First-principles data

compound & space group & case & functional & remark & result \\
\hline
Zr$_3$Au & No. 123 & (110) surface, t$_{film}$ = 4.5 Å & MS-B86bl & doubtful: it includes the strain energy of another functional's geometry & E$_{surf}$ 1.56 J/m^2 \\
Ti$_2$MoGa$_2$ & No. 127 & (101) surface, t$_{film}$ = 12.1 Å & HSE12s & - & electronic DOS in a window of about ±0.2 eV centered on the Fermi energy 0.469 states/eV per atom \\